DFT results

Within GGA-PBEsol, neutral scandium on the indium site in Sc3Ru2In3 in #157 (24-site supercell, all Δμ = 0 relative to the elemental phases) is found to have a defect formation energy of -0.1 eV. A neutral V vacancy (site 1 of 4) in V15Al in Pm-3m (32-atom cell, Al-rich) was studied in LDA (remark: doubtful: it includes the strain energy of another functional's geometry), where its defect formation energy equals 3.0 eV.